Simulation summary

Within rev-vdW-DF2, AbA/CaC/AbA-stacked 3-layer H-MoTe$_2$ (stacking read from the bottom up, capitals denote anions, electrostatically doped in a symmetric double-gate geometry, carrier temperature 300 K, ions clamped) (remark: not checked against measurements; rough if the carriers fill a light pocket) is found to have a Fermi level minus the valence band maximum with 3×10¹³ holes per cm² of 12 meV, a Fermi level minus the valence band maximum with 1×10¹³ holes per cm² of 36 meV, a Fermi level minus the valence band maximum with 0.3×10¹³ holes per cm² of 66 meV, a Fermi level minus the conduction band minimum with 0.3×10¹³ electrons per cm² of -77 meV, a Fermi level minus the conduction band minimum with 1×10¹³ electrons per cm² of -44 meV and a Fermi level minus the conduction band minimum with 3×10¹³ electrons per cm² of -9 meV.
Within rev-vdW-DF2, N* on Al/Ir-terminated IrAl(110) (2.0 N/nm², most stable site) (remark: this method missed its lab check on pure metals) is found to have an adsorption energy (N taken from gaseous NH3 minus 3/2 H2, negative if exothermic) of 1.08 eV.
Within LAK on r2SCAN geometries, an In atom (bonded to 5 O at 2.08 to 2.21 Å) in a-In-Zn-O (cation ratio In:Zn = 1:3) (quenched sample no. 3, free of defects) (remark: such values missed their lab check, which had only other elements; a learned potential made the glass; the sign means little, as η is near 1) is found to have a quadrupole coupling C_Q of ¹¹⁵In of 151 MHz.
The complex formed by an oxygen-site vacancy and a hydrogen interstitial defect in ordered Hf$_{0.5}$Zr$_{0.5}$O$_2$ in Pc (polar o-phase, alternating Hf/Zr (001) layers, q = -1, 4-coordinate O site, defect point group C1) was studied in HSE06 at r2SCAN's lattice, where its bond length H-Hf (at the defect) equals 1.992 Å.
Within transition-state theory on HSE06-D3(BJ)//r2SCAN+rVV10, the reaction O-H* + Hf(MeCp)2Me2 → O-Hf(MeCp)Me2* + MeCpH (Hf(MeCp)2Me2 = dimethylbis(methylcyclopentadienyl)hafnium) at a full inhibitor layer of aniline (bound by aniline + OH* → C6H6N* + H2O; 4.2 per nm²), less one molecule per cell, on amorphous HfO2 with 6.7 OH per nm² (1.19 nm² cell, gas at 10 Pa) (remark: not checked against measurements; a surface atom is drawn up, over an unknown barrier; an unconfirmed saddle; one patch of a glass that a learned potential made; with estimated vibrations) is found to have a log10 of the rate constant of the reaction from the adsorbed state in s⁻¹ (250 °C) of -17.8.
interstitial H in amorphous In-Ga oxide (In:Ga = 1:5) was studied in HSE06 (relaxed in HSE06) (remark: a learned potential made the glass; not checked against measurements; leaves out levels buried in the valence band; some of its traps are shallow in r2SCAN, and may ionise in a larger cell), where its standard deviation over sites of the filled Kohn-Sham defect level (charge -1, as a hydroxyl beside two trapped electrons) equals 0.33 eV.
Cl-doped Σ11 (332)[1-10] symmetric tilt grain boundary in bcc Mo (X_Mo substitutional at the GB, distance to GB plane 1.8 Å, one X atom per 0.93 nm²) was studied in r2SCAN meta-GGA (remark: this method missed its lab check), where its segregation energy from a substitutional site in bulk Mo (negative if bound) equals -1.46 eV.
Within HSE06 on r2SCAN geometries, an O atom (bonded to 3 In; 3.56 Å from the defect) at interstitial H (charge -1; as a hydroxyl; nearest metals In at 2.3 Å, Ga at 2.5 Å, In at 2.5 Å, Ga at 2.8 Å and Zn at 3.0 Å) in InGaZnO$_4$ quenched into the amorphous state at 3 K ps⁻¹ (remark: such values missed their lab check; a learned potential made the glass; metals trap two of the electrons, and in HSE06 such forms are almost never as stable as charge +1) is found to have a quadrupole coupling C_Q of ¹⁷O of 4.80 MHz.
decomposition of adsorbed CH$_3$NC(CH$_3$)NC to adsorbed CH$_3$CNCH$_3$ and adsorbed CN on Al/Rh-terminated RhAl(110) was studied in r2SCAN+rVV10//rev-vdW-DF2 (remark: not checked against measurements), where its reaction energy (each species adsorbed separately) equals -0.31 eV.
gaseous TaCl2Br (name: bromodichlorotantalum) was studied in CCSD(T)//ωB97X-D3(BJ) (remark: not checked against measurements), where its anion vertical detachment energy equals 1.80 eV.
Within RPBE//rev-vdW-DF2, the elementary step RuO$_2$* + * → RuO* + O* on Ru(10-11) is found to have an activation barrier from the adsorbed reactant of 0.41 eV and an energy of the transition state relative to the gas-phase reactant of -4.35 eV.
Within r2SCAN + Boltzmann transport with a constant mean free path, ZrSiTe in P4/nmm (r2SCAN structure) (remark: this method missed its lab check; without dispersion, so weakly bound layers or chains may lie too far apart; so anisotropic that a polycrystal's value can lie far from the mean) is found to have an ordinary weak-field Hall coefficient at 295 K (negative if electron-like) (field along a) of -13.8 ×10⁻¹⁰ m³/C, an ordinary weak-field Hall coefficient at 295 K (negative if electron-like) (field along c) of 1.10 ×10⁻¹⁰ m³/C and an ordinary weak-field Hall coefficient at 295 K (negative if electron-like) (averaged over directions) of -8.80 ×10⁻¹⁰ m³/C.